First-principles data

formula & symmetry & method & remark & volume [Å3/atom] \\
\hline
HgHf$_{2}$Ti & No. 123 & hybrid DFT (HSE06) & - & 20 \\
Ta$_{3}$Ti$_{2}$CN$_{4}$ & No. 156 & DFT (LDA) & doubtful & 10 \\
SrCaSn2Te3S & Pm & PET-OMat-S (machine-learned potential) & - & 33 \\
In$_{2}$PAs & No. 160 & N12 & - & 26 \\